Computed values

With r²SCAN+rVV10, we obtain for HfZr2Co3Zn3In3 in Imm2 an enthalpy of mixing ΔH_mix from the F-43m end members ZrCoZnIn and HfCoZnIn of -0.354 meV per atom.